crystal, symmetry, case, functional, remark, result
ordered CuTe₀.₅Se₁.₅(010), Cc, 11.4 Å film, HSE12, -, theoretical minimum direct band gap 1.387 eV
Sc₄AlAs₃Se₃, Pmm2, -, HSE06, -, theoretical bandgap energy 2.16 eV
LiNiH3, Pm-3m, "neutral B interstitial, 40-atom cell", HSE06, -, D(E) averaged from about 0.4 eV below to about 0.4 eV above E_F 0.114 states/eV per atom
Mg-In-Sn-Bi compound MgInSnBi, P4mm, -, PET-MAD-S 1.6 (machine-learned potential), -, formation enthalpy -0.02 eV per atom
Cr-Pt compound CrPt₅, P4/mmm, "(110) facet, 7.7 Å film", r²SCAN+rVV10, -, total magnetic moment per atom 0.49 μ_B/atom
Y₃PSe₂, P3̄m1, -, rMS-RPBEl, -, theoretical bandgap energy 0.00 eV
HfZrS₂Se₂, P2₁/m, "V_Hf (q = 0), 24-atom cell, from the pure elements", rVV10, -, E_form 5.78 eV
Pd-Ni compound PdNi, C2/m, "(001) facet, 8.6 Å film", WC, doubtful: it includes the strain energy of another functional's geometry, surface energy per unit area 2.17 J m⁻²
Ta-Ru-Cu compound TaRuCu₂, I4/mmm, "Mo_Ru, 1 in 9", PBEsol, -, D(E) averaged from about 0.4 eV below to about 0.4 eV above E_F 0.428 states/eV per atom
V3Al, Pm-3n, "Ir substituting for Al, 1 in 8", r2SCAN, doubtful, substitution energy E_sub -1.74 eV
indium gallium aluminum antimonide In₃Ga₄AlSb₈, Pm, -, HISS+SOC, -, theoretical largest eigenvalue gap in the neighborhood of the Fermi level 0.457 eV; theoretical HOMO-LUMO gap 0.457 eV
Ga₄NAsPSb, C2, -, GLLB-SC, -, theoretical bandgap energy 1.12 eV
Zr3C2, R-3m, "(11-20) surface, 8.3 Å film", r²SCAN+SOC, -, surface energy per unit area 2.63 J m⁻²
Mn-Fe-Pt-Ni compound Mn₂Fe₃Pt₂Ni₃, P4mm, "(110) facet, 3.7 Å film", HSEsol, not the ground state; doubtful: it includes the strain energy of another functional's geometry, surface energy per unit area 2.06 J m⁻²
nickel copper silicide NiCu₂Si, I4̄m2, "(100) facet, 9.0 Å film", PBEsol, -, surface energy per unit area 1.85 J m⁻²
Sn3GeSi, Cm, "neutral Sn vacancy (site 3 of 6), 30-atom cell", r2SCAN, -, mean outward relaxation of the nearest neighbours around the defect -0.329 Å; largest atomic shift in the host crystal 0.426 Å
Li-La-Pt-Sn compound LiLaPtSn, F4̄3m, "Pd_Pt, 1 in 8", PET-OMAD-S (machine-learned potential), -, substitution energy E_sub 0.32 eV
yttrium scandium aluminum oxide YSc₂AlO₆, R3, "Si_Al, 1 in 4", r2SCAN, -, substitution energy E_sub 3.71 eV
Mn2HfWO8, Cmmm, "N substituting for O (next to 2 Mn and 1 W), 1 in 16", PBEsol, not the ground state, length of lattice vector a 6.508 Å; unit cell dimension b 6.606 Å; cell parameter along the c axis 6.013 Å; average bond length at the dopant site (3 nearest neighbors) 1.899 Å; ΔV_atom/V_atom -4.351 %
Co2Pd3Pt5Cu6, P1, -, EAM (force field), -, Hill shear modulus 53.24 GPa; Young's modulus (Voigt–Reuss–Hill average) 144.1 GPa; highest Gamma-point phonon wavenumber of the calculated cell 252.0 cm-1; ν_H 0.353; aggregate compressional wave velocity V_P 4.084 km s⁻¹; polycrystalline shear wave velocity 1.946 km s⁻¹
Mg-Au-Bi compound Mg₆AuBi₂, P6̄2m, "Bi_Mg (q = 0) (10-fold site), 27-atom cell, from the pure elements", rMS-RPBEl, doubtful: it includes the strain energy of another functional's geometry, E_form 1.22 eV
W-Pd-Zn compound WPd₆Zn, P4/mmm, "Pd_Zn (q = 0), 32-atom cell", PBEsol, -, D(E) averaged from about 0.4 eV below to about 0.4 eV above E_F 0.551 states/eV per atom
ZrRhAs, Pnma, "Cu substituting for Rh, 25% Cu", v2-sregTM, -, D(E) averaged from about 0.4 eV below to about 0.4 eV above E_F 0.452 states/eV per atom
MgSc5Se6, C2/m, -, PET-OMat-S (machine-learned potential), -, incompressibility 77 GPa
Nb-Mn-Co-Ga compound NbMnCoGa, F4̄3m, -, PBEsol, -, elastic modulus C44 114.5 GPa; ν_H 0.297; aggregate compressional wave velocity V_P 6.366 km s⁻¹; polycrystalline shear wave velocity 3.422 km s⁻¹; θ_D^el 488.1 K
La-Rh-In compound LaRh₆In₅, Cmmm, -, HISS, -, theoretical bandgap energy 0.00 eV
Co-Pt-Cu-Al compound CoPtCuAl₅, -, "(110) film, about 8 Å thick, with Ni for the outermost Al", HSE06, -, D(E) averaged from about 0.2 eV below to about 0.2 eV above E_F 0.290 states/eV per atom; degree of spin polarisation around E_F -16.57 %; largest on-site spin moment 1.926 μB
titanium platinum selenide Ti₂Pt₃Se₁₀, C2/m, "sheet, 1 layer", HSE06+D3(BJ), -, theoretical bandgap energy 0.80 eV
cadmium tin chloride CdSnCl₆, R3̄, "(112̄0) facet, 9.4 Å film", HSE12, -, electron affinity 5.90 eV
ordered Ba₀.₅Sr₀.₂₅Ca₀.₂₅(110), P4mm, 16.9 Å film, HSE06, -, D(E) averaged from about 0.2 eV below to about 0.2 eV above E_F 1.160 states/eV per atom
PbCdBr2I2, C2/m, -, r²SCAN+D3(BJ), -, hole eff. mass (directional harmonic avg.) 0.834 m_0
Ta2RuCoSi2, R-3m, "neutral H interstitial, 24-atom cell", r2SCAN, -, D(E) averaged from about 0.4 eV below to about 0.4 eV above E_F 0.578 states/eV per atom